First-principles data

Within PET-MAD-S 1.6 (machine-learned potential), FrRb3Se2 (P-4m2) is found to have a mean atomic volume of 45.5 Å3/atom.

Sc3AlN4 (Cmmm) ((001) in-plane biaxial strain of -0.5%) was studied in M05-2X, where its theoretical minimum direct band gap equals 4.131 eV.